First-principles data

DFT (r2SCAN) run on Y₃Fe₂Ge₄ (C2/m) finished: maximum spin moment within an atomic sphere = 2.44 Bohr magnetons
DFT (r2SCAN) run on Y₃MnPd₁₂ (P4/mmm) finished: maximum spin moment within an atomic sphere = 4.21 Bohr magnetons
DFT (r2SCAN) run on Cm(IO₃)₃ (P2₁/c) finished: maximum spin moment within an atomic sphere = 6.41 Bohr magnetons, energy of the lowest competing magnetic order relative to the lowest altermagnetic order = -0.1 meV per magnetic atom
r²SCAN+U run on MnVO₄ (Cmcm) finished: maximum spin moment within an atomic sphere = 3.28 Bohr magnetons, energy of the lowest competing magnetic order relative to the lowest altermagnetic order = -27 meV per magnetic atom
DFT (r2SCAN) run on CoRh₅ (Pmmm) finished: maximum spin moment within an atomic sphere = 2.18 Bohr magnetons
DFT (r2SCAN) run on Mn2Fe3Al3 (Immm) finished: maximum spin moment within an atomic sphere = 3.37 Bohr magnetons
r²SCAN+U run on FeP₂O₇ (P-1) finished: maximum spin moment within an atomic sphere = 4.03 Bohr magnetons
r²SCAN+U run on CuZnCoF₆ (C2/c) finished: maximum spin moment within an atomic sphere = 2.61 Bohr magnetons, energy of the lowest competing magnetic order relative to the lowest altermagnetic order = -65 meV per magnetic atom